First-principles data

According to r2SCAN with HSE06 band edges, the V2B3/BP(110) contact (remark: this method failed its lab check) has an n-type Schottky barrier of 1.46 eV and a p-type Schottky barrier of 0.48 eV.
At the r2SCAN+rVV10 with HSE06 band edges level, the tetragonal Hf3Ge2(110)/trigonal ZrS2(0001) interface (remark: this method failed a lab check: a barrier's change between two metals on one substrate) shows an n-type Schottky barrier of 0.18 eV and a p-type Schottky barrier of 1.49 eV.
At the r2SCAN with HSE06 band edges level, the PtGe2/CdSe(000-1) contact (remark: this method failed a lab check: a barrier's change between two contacts on one III–V crystal; this method failed a lab check: a barrier's change between two nitrides or other such compounds on Si or Ge) shows an n-type Schottky barrier of 0.17 eV and a p-type Schottky barrier of 1.24 eV.
According to r2SCAN+rVV10 with HSE06 band edges, the hexagonal Ti2AlC(0001)/rhombohedral NaNO3(11-20) interface (remark: this method failed a lab check: a barrier's change between two metals on one substrate) has an n-type Schottky barrier of 1.37 eV and a p-type Schottky barrier of 3.76 eV.
According to r2SCAN+rVV10 with HSE06 band edges, Rh(111) bonded to BeAl2O4(101) has an n-type Schottky barrier of 4.87 eV.
According to r2SCAN+rVV10 with HSE06 band edges, CuPd(110) bonded to polar orthorhombic hafnia-type HfO2(110) has an n-type Schottky barrier of 3.16 eV.
At the r2SCAN+rVV10 with HSE06 band edges level, P63/mmc CuS(0001) on Cmcm Ta3N5(001) (remark: this method failed a lab check: a barrier's change between two metals on one substrate) shows an n-type Schottky barrier of 0.84 eV and a p-type Schottky barrier of 1.39 eV.
At the r2SCAN+rVV10 with HSE06 band edges level, I4/mmm MoSi2(001) on C2/m CuNbO3(110) (remark: this method failed a lab check: a barrier's change between two metals on one substrate) shows an n-type Schottky barrier of 0.70 eV and a p-type Schottky barrier of 1.54 eV.
At the r2SCAN+rVV10 with HSE06 band edges level, the hcp Er(10-10)/SiO2(001) (P41212) interface (remark: this method failed a lab check: a barrier's change between two metals on one substrate; 4f levels left out) shows an n-type Schottky barrier of 2.12 eV and a p-type Schottky barrier of 5.44 eV.
At the r2SCAN+rVV10 with HSE06 band edges level, Fm-3m TiN(100) on P-4m2 InGaSb2(001) [zincblende (100)] (remark: this method failed a lab check: a barrier's change between two metals on one substrate) shows an n-type Schottky barrier of -0.04 eV and a p-type Schottky barrier of 0.15 eV.
At the r2SCAN with hybrid band edges level, amorphous Nd0.5Zr0.5O1.5N0.17 on GaN (remark: a learned potential made the glass; this method failed a lab check: barrier for electrons; 4f levels left out) shows a conduction band offset (CBO, the insulator relative to the semiconductor) of 1.546 eV.
According to r2SCAN with HSE06 band edges, the ReB2/α-Ga2O3(0001) contact (remark: this method failed its lab check) has an n-type Schottky barrier of 1.05 eV and a p-type Schottky barrier of 3.57 eV.